r2SCAN gives tetragonal IrPtRh6 (P4/mmm) a colour parameter L* of 92, a CIELAB a* of -1, a colour coordinate b* of 3 and a C*ab of 3. r2SCAN gives orthorhombic InMg2Sn2 (Cmmm) a colour parameter L* of 87, a CIELAB a* of -6, a colour coordinate b* of -5 and a C*ab of 8. r2SCAN predicts that orthorhombic In2LaMg (Cmcm) has a colour parameter L* of 80, a CIELAB a* of 1, a colour coordinate b* of -3 and a C*ab of 3. r2SCAN predicts that orthorhombic Ni5Sn3Sr (Cmcm) has a colour parameter L* of 77, a CIELAB a* of 1, a colour coordinate b* of 8 and a C*ab of 8. r2SCAN predicts that tetragonal Ni5VZn2 (I4/mmm) has a colour parameter L* of 87, a CIELAB a* of -2, a colour coordinate b* of 1 and a C*ab of 2. r2SCAN predicts that tetragonal Au3Ge4La2Sn (P-4m2) has a colour parameter L* of 81, a CIELAB a* of 2, a colour coordinate b* of 1 and a C*ab of 2. r2SCAN predicts that Cu3Sn4 (R-3m) has a colour parameter L* of 91, a CIELAB a* of -1, a colour coordinate b* of 3 and a C*ab of 3. r2SCAN gives CrRh (Cmmm) a colour parameter L* of 82, a CIELAB a* of -1, a colour coordinate b* of 1 and a C*ab of 1. r2SCAN gives orthorhombic AlCaCu2Si (Imm2) a colour parameter L* of 76, a CIELAB a* of 1, a colour coordinate b* of 1 and a C*ab of 1. r2SCAN gives hexagonal In3Mg3PtRh2 (P-62m) a colour parameter L* of 75, a CIELAB a* of 2, a colour coordinate b* of 5 and a C*ab of 5. r2SCAN gives tetragonal Ba2Pd4ScSn3 (P-4m2) a colour parameter L* of 76, a CIELAB a* of -8, a colour coordinate b* of 9 and a C*ab of 12. r2SCAN predicts that monoclinic Ca3Ga3Rh (C2/m) has a colour parameter L* of 79, a CIELAB a* of -1, a colour coordinate b* of 3 and a C*ab of 3. r2SCAN gives tetragonal Ge2Sb2TaZr (P4mm) a colour parameter L* of 77, a CIELAB a* of 0.00, a colour coordinate b* of -3 and a C*ab of 3. r2SCAN predicts that orthorhombic SnZn5Zr6 (Immm) has a colour parameter L* of 75, a CIELAB a* of 2, a colour coordinate b* of 0.00 and a C*ab of 2. r2SCAN predicts that La2CoNiC (P4/mmm) has a colour parameter L* of 79, a CIELAB a* of 0.00, a colour coordinate b* of 7 and a C*ab of 7. r2SCAN gives BaSr3Zn (Pm-3m) a colour parameter L* of 79, a CIELAB a* of 1, a colour coordinate b* of 4 and a C*ab of 4.